Computed values

[r2SCAN+rVV10] short-circuited TiC(111)/ZrO2(001)/TiC(111) capacitor with a polar Pca2_1 film and C-terminated electrodes, 8 cation planes thick, rock-salt TiC strained to fit the film, single domain, polarization counted from cubic fluorite (remark: not checked against measurements): minimum principal strain of the electrode matched to the film (tensile positive) = -0.6 %, highest eigenvalue of the in-plane strain tensor of the electrode matched to the film (tension positive) = -0.4 %
[r2SCAN+rVV10] a shorted capacitor of wurtzite Al0.86Sc0.14N (0001) between N-ended NbN(111) electrodes, 8 cation planes thick, ordered alloy with zigzag chains of the rarer cation, rock-salt NbN strained to fit the film, single domain (remark: not checked against measurements): minimum principal strain of the electrode matched to the film (tensile positive) = 1.6 %, highest eigenvalue of the in-plane strain tensor of the electrode matched to the film (tension positive) = 1.9 %
[r2SCAN+rVV10] TiC(110)/wz-AlN(0001)/TiC(110) stack in short circuit, film with 8 cation planes, rocksalt TiC coherently strained to it, no domain walls (remark: not checked against measurements): minimum principal strain of the electrode matched to the film (tensile positive) = 1.5 %, highest eigenvalue of the in-plane strain tensor of the electrode matched to the film (tension positive) = 3.6 %
[r2SCAN+rVV10] orthorhombic (Pca2_1) ZrO2(001) ferroelectric capacitor with Al(110) electrodes at zero bias, thickness 8 cation planes, fcc-Al strained in plane to the ferroelectric, atomically sharp interfaces, monodomain, polarization with respect to the cubic fluorite phase (remark: not checked against measurements): minimum principal strain of the electrode matched to the film (tensile positive) = -6.5 %, highest eigenvalue of the in-plane strain tensor of the electrode matched to the film (tension positive) = -4.8 %
[r2SCAN+rVV10] MFM capacitor of tetragonal (P4mm) KNbO3 (001) with its Rh-terminated RhAl(001) top and bottom electrodes shorted, film 16 cation planes thick, bottom/top terminal layers NbO2/KO, CsCl-type RhAl electrodes adopting the film's in-plane lattice parameter, abrupt, single-domain (remark: not checked against measurements): minimum principal strain of the electrode matched to the film (tensile positive) = -5.6 %, highest eigenvalue of the in-plane strain tensor of the electrode matched to the film (tension positive) = -5.6 %
[r2SCAN+rVV10] orthorhombic (Pca2_1) ZrO2(001) ferroelectric capacitor with Ir(110) electrodes at zero bias, thickness 8 cation planes, fcc-Ir strained in plane to the ferroelectric, atomically sharp interfaces, monodomain, polarization with respect to the cubic fluorite phase (remark: not checked against measurements): minimum principal strain of the electrode matched to the film (tensile positive) = -3.1 %, highest eigenvalue of the in-plane strain tensor of the electrode matched to the film (tension positive) = -1.4 %